Computed values

r²SCAN molecular dynamics predicts that one impact of a neutral 25 eV Cl atom on monoclinic-phase HfO₂(1̄11) without adsorbates (θ = 0° from the surface normal, impact parameter b = 0.80 Å (O, depth 1.2 Å) and 1.59 Å (Hf, depth 1.2 Å), T_slab = 0 K, depth = 0 at the topmost host atom, negative above) (remark: one trajectory, not a mean) has an Ek(projectile) at t = 0.8 fs of 25.16 eV, an Ek(projectile) at t = 6.1 fs of 25.34 eV, an Ek(projectile) at t = 11.5 fs of 25.55 eV, an Ek(projectile) at t = 16.8 fs of 25.09 eV, an Ek(projectile) at t = 22.3 fs of 21.94 eV and an Ek(projectile) at t = 28.8 fs of 11.09 eV.
r²SCAN molecular dynamics predicts that one impact of a neutral 25 eV He atom on adsorbate-free W(100) (normal incidence, impact parameters 0.46 Å to top-layer W and 1.80 Å to W at depth 1.5 Å, slab at 0 K, depth measured from the topmost host atom, positive inward) (remark: one trajectory, not a mean) has an Ek(projectile) at t = 0.4 fs of 24.98 eV, an Ek(projectile) at t = 2.2 fs of 24.91 eV, an Ek(projectile) at t = 4.1 fs of 24.76 eV, an Ek(projectile) at t = 6 fs of 23.53 eV, an Ek(projectile) at t = 8.5 fs of 4.43 eV and an Ek(projectile) at t = 11 fs of 21.03 eV.
r²SCAN molecular dynamics predicts that one impact of a neutral 14.3 eV Xe atom on adsorbate-free Pt(111) (incidence angle 45° from the surface normal, impact parameters 0.88 and 1.29 Å to two top-layer Pt atoms, slab at 0 K, depth measured from the topmost host atom, positive inward) (remark: one trajectory, not a mean) has an Ek(projectile) at t = 1.3 fs of 14.37 eV, an Ek(projectile) at t = 16.5 fs of 14.41 eV, an Ek(projectile) at t = 30.6 fs of 14.41 eV, an Ek(projectile) at t = 44.8 fs of 14.25 eV, an Ek(projectile) at t = 59.1 fs of 13.66 eV and an Ek(projectile) at t = 73.9 fs of 11.28 eV.
r²SCAN molecular dynamics gives one impact of a neutral 35 eV Ar atom on a-SiO₂ with 1.4 free OH/nm² (incident along the normal, aimed at a point 0.1 Å from the highest Si atom, on a line that passes 1.28 Å from O at the top and 1.96 Å from H 0.1 Å above the top, slab at 0 K, depths below the host's highest atom, negative above it) (remark: one trajectory, not a mean; a learned potential made the glass) an Ek(projectile) at t = 39.8 fs of 2.20 eV, an Ek(projectile) at t = 56.2 fs of 3.65 eV, an Ek(projectile) at t = 71 fs of 3.76 eV and an Ek(projectile) at t = 86 fs of 3.75 eV.
r²SCAN molecular dynamics gives one impact of a neutral 15 eV Ar atom on rearranged amorphous Si₃N₄ with NH₂ and NH groups (θ = 0° from the surface normal, impact parameter b = 1.12 Å (N, depth 4.2 Å) and 0.41 Å (Si, depth 5.2 Å), T_slab = 0 K, depth = 0 at the topmost host atom, negative above) (remark: the total energy wasn't well conserved; one trajectory, not a mean; a learned potential made the glass) an Ek(projectile) at t = 47.8 fs of 9.44 eV, an Ek(projectile) at t = 50.8 fs of 7.75 eV, an Ek(projectile) at t = 95.8 fs of 2.51 eV, an Ek(projectile) at t = 157.3 fs of 1.80 eV, an Ek(projectile) at t = 194.8 fs of 2.56 eV and an Ek(projectile) at t = 245.8 fs of 2.88 eV.
r²SCAN molecular dynamics predicts that one impact of a neutral 50 eV Ar atom on Si(100)-(2×1), with one Cl on each dimer atom (incident at 75° from the normal, on a line that passes 1.52 Å from Cl 1.9 Å above the top and 0.90 Å from Cl 1.9 Å above the top, slab at 0 K, depths below the host's highest atom, negative above it) (remark: one trajectory, not a mean) has an Ek(projectile) at t = 0.8 fs of 50.01 eV, an Ek(projectile) at t = 5 fs of 50.02 eV, an Ek(projectile) at t = 9.2 fs of 50.03 eV, an Ek(projectile) at t = 13.4 fs of 50.05 eV, an Ek(projectile) at t = 17.6 fs of 50.04 eV and an Ek(projectile) at t = 21.7 fs of 49.95 eV.
r²SCAN molecular dynamics predicts that one impact of a neutral 5 eV Ar atom on graphite(0001) surface (incidence angle 45° from the surface normal, impact parameters 1.42 and 0.43 Å to two top-layer C atoms, slab at 0 K, depth measured from the topmost host atom, positive inward) (remark: the total energy wasn't well conserved; one trajectory, not a mean) has an Ek(projectile) at t = 98.8 fs of 2.63 eV, an Ek(projectile) at t = 117 fs of 2.70 eV, an Ek(projectile) at t = 135.2 fs of 2.72 eV, an Ek(projectile) at t = 153.3 fs of 2.72 eV and an Ek(projectile) at t = 171.5 fs of 2.71 eV.
r²SCAN molecular dynamics gives one impact of a neutral 25 eV H atom on single-layer MoS₂ (incident along the normal, aimed at a point 0.1 Å from the highest Mo atom, on a line that passes 1.77 Å from S at the top and 1.80 Å from S at the top, slab at 0 K, depths below the host's highest atom, negative above it) (remark: one trajectory, not a mean) an Ek(projectile) at t = 5.2 fs of 0.45 eV, an Ek(projectile) at t = 6.3 fs of 22.41 eV, an Ek(projectile) at t = 7.3 fs of 23.87 eV, an Ek(projectile) at t = 8.2 fs of 24.05 eV, an Ek(projectile) at t = 10 fs of 24.03 eV and an Ek(projectile) at t = 11 fs of 24.01 eV.
r²SCAN molecular dynamics gives one impact of a neutral 25 eV Ar atom on adsorbate-free Cu(111) (perpendicular impact on a slab at 0 K, lateral offsets of 0.71 and 1.90 Å from two uppermost Cu atoms, depth positive below the highest host atom and negative above) (remark: one trajectory, not a mean) an Ek(projectile) at t = 38 fs of 4.52 eV, an Ek(projectile) at t = 52.6 fs of 3.59 eV, an Ek(projectile) at t = 67.2 fs of 4.74 eV, an Ek(projectile) at t = 80.5 fs of 5.14 eV, an Ek(projectile) at t = 106.3 fs of 5.28 eV and an Ek(projectile) at t = 119.2 fs of 5.29 eV.